First-principles data

Task: estimate the DFT-r2SCAN result for In<sub>2</sub>MgPdPt<sub>2</sub>Zr<sub>3</sub> (010) (space group Amm2, orthorhombic) (t<sub>film</sub> = 6.5 Å).
Answer: WF 4.01 eV